Computed values

We ran r2SCAN+D3(BJ) on CSe (Pnma) (at 0.5 GPa) and found that its optical transition energy (median) is 4.604 eV.
When akimotoite (MgSiO3) (+3% equibiaxial strain in (11-20)) is calculated with DFT-LDA, the optical transition energy (median) is 12.48 eV.